{"compound": "HfMoCN", "space_group": "No. 174", "system": "pressurized to 12 GPa", "method": "DFT (r2SCAN)", "calculated band gap [eV]": 0.00}
{"compound": "Li2FeTe2", "space_group": "P-4m2", "method": "DFT-PBE", "remark": "not the ground state", "volume [Å3/atom]": 25.8}
{"compound": "AsSbSTe2", "space_group": "No. 160", "method": "PBE+D3(BJ)", "minimum optical phonon frequency ω_min at the Γ point (imaginary modes negative) [cm⁻¹]": -46.96}
{"compound": "Ag2In2SSe3", "space_group": "No. 5", "system": "-2.25% uniaxial deformation along [100], cell otherwise fixed", "method": "DFT (LDA)", "energy difference ΔE with respect to the unstrained lattice [meV per atom]": 3.329, "σ_uniaxial (tensile > 0) [GPa]": -1.758}
{"compound": "CaCo2O4", "space_group": "No. 227", "method": "HSE03", "calculated Eg^dir [eV]": 3.980}
{"compound": "MgZnW2O8", "space_group": "No. 3", "method": "DFT-PBEsol", "remark": "doubtful", "hole effective mass (harmonic mean over directions) [m₀]": 2.362}
{"compound": "Ti2Ta2Si3Ge", "space_group": "No. 25", "method": "DFT (r2SCAN)", "N(E) within ~0.2 eV of EF [states/eV per atom]": 0.393}
{"compound": "ZrVN2", "space_group": "No. 44", "method": "revPBE", "net magnetic moment μ [μ_B/atom]": 0.21}
{"compound": "Ni (nickel)", "space_group": "No. 225", "method": "DFT-PBE", "net magnetic moment μ [μ_B/atom]": 0.62, "experimental value": "saturation moment per atom = 0.6 μB (fcc)"}
{"compound": "HfNbCN", "space_group": "No. 160", "system": "(0001) in-plane biaxial strain of +4.5%, no out-of-plane cell relaxation", "method": "DFT-PBE", "N(E) within ~0.2 eV of EF [states/eV per atom]": 0.369, "average Fermi velocity [10⁵ m/s]": 6.160}
{"compound": "HgNiO2", "space_group": "No. 166", "method": "BLYP", "N(E) within ~0.2 eV of EF [states/eV per atom]": 0.524, "average Fermi velocity [10⁵ m/s]": 2.925}
{"compound": "WTi2ReS8", "space_group": "P-6m2", "method": "PBE+D3(BJ)", "D_calc [g/cm3]": 5.663, "average nearest-neighbor distance [angstrom]": 2.407, "lattice parameter along the a axis [angstrom]": 3.233, "c [angstrom]": 23.40, "Ti-site bond length averaged over the 6 nearest neighbours [angstrom]": 2.409}